With GGA-PBEsol, we obtain for Mg3Zn2S3Se2 in R3m a softest optical mode frequency at q = 0 (negative if unstable) of 32.18 cm⁻¹, a ⟨ε∞⟩ of 5.271 and a direction-averaged n(0) of 2.296.
Calculations on SrCd2P2 in P-3m1 with GGA-PBEsol yield a softest optical mode frequency at q = 0 (negative if unstable) of 72.34 cm⁻¹.
With MACE-MPA-0+D3(BJ) (machine-learned potential), we obtain for Ca2Al2Se5 in P-3m1 (biaxially strained by +1% in the (0001) plane) a softest optical mode frequency at q = 0 (negative if unstable) of 33.15 cm⁻¹.
Calculations on Ba4Ge3O10 in I4/mmm (+0.75% strain applied along the [110] axis) with PET-MAD-S 1.6+D3(BJ) (machine-learned potential) yield a softest optical mode frequency at q = 0 (negative if unstable) of 67.78 cm⁻¹.
Calculations on Ta7Cr in Cmmm with HSE yield a softest optical mode frequency at q = 0 (negative if unstable) of 78.30 cm⁻¹.
With PET-OMat-S (machine-learned potential), we obtain for MgHfPd2 in Fm-3m (+1% biaxial strain in the (111) plane) a softest optical mode frequency at q = 0 (negative if unstable) of 80.55 cm⁻¹.
Calculations on L10 FePt with HSE yield a softest optical mode frequency at q = 0 (negative if unstable) of 163.2 cm⁻¹.
Calculations on pyrite-type PtN2 with r²SCAN yield a softest optical mode frequency at q = 0 (negative if unstable) of 179.4 cm⁻¹, a directionally averaged lattice thermal conductivity κL at 300 K of 258.8 W m⁻¹ K⁻¹ and an isotropic average of the lattice thermal conductivity tensor at 300 K in the absence of isotopic disorder of 281.2 W m⁻¹ K⁻¹.